Calculated properties

1. W3P (space group Pm-3n, no. 223): DFT-PBEsol enthalpy of formation 0.1 eV atom⁻¹
2. MgTaCu2 (space group Fm-3m): DFT-r2SCAN enthalpy of formation 0.1 eV atom⁻¹
3. ScMgPt2Al (space group I-4m2): r²SCAN+SOC enthalpy of formation -0.9 eV atom⁻¹
4. MgSc3O (space group Pmmm, no. 47): rVV10 (remark: doubtful: it includes the strain energy of another functional's geometry) enthalpy of formation -1.3 eV atom⁻¹
5. HfZrAg (space group I4mm): DFT-PBEsol enthalpy of formation -0.1 eV atom⁻¹
6. ZrWSi (space group Ima2): DFT-PBEsol enthalpy of formation -0.5 eV atom⁻¹
7. V2Cu5Pd (space group C222): MACE-MPA-0 (machine-learned potential) (remark: not the ground state) enthalpy of formation 0.1 eV atom⁻¹
8. NiSnTe2 (space group R-3m, no. 166): DFT-PBEsol enthalpy of formation -0.1 eV atom⁻¹
9. PbZn5S4Te2 (space group Cm, no. 8): DFT-PBEsol enthalpy of formation -0.5 eV atom⁻¹
10. YSeF (space group P-6m2, no. 187): RPA@r²SCAN enthalpy of formation -3.2 eV atom⁻¹
11. ordered AgAl0.5In0.5O2 (space group C2/m, no. 12): r²SCAN+rVV10 (remark: doubtful: it includes the strain energy of another functional's geometry) enthalpy of formation -1.7 eV atom⁻¹
12. Li6BiSb (space group Pmmn, no. 59), superlattice, 2/2 stacking: DFT-r2SCAN enthalpy of formation -0.7 eV atom⁻¹
13. NbNi2Al3 (space group P4/mmm, no. 123): DFT-HSE06 (remark: doubtful: it includes the strain energy of another functional's geometry) enthalpy of formation -0.6 eV atom⁻¹
14. Sr2Mg4Bi3Sb (space group Amm2): PBEsol+D3(BJ) enthalpy of formation -0.6 eV atom⁻¹
15. CuYSn (space group P63mc): PET-OMAD-S (machine-learned potential) enthalpy of formation -0.7 eV atom⁻¹
16. Sr5MgS6 (space group C2/m): PBEsol+D3(BJ) (remark: doubtful: it includes the strain energy of another functional's geometry) enthalpy of formation -2.2 eV atom⁻¹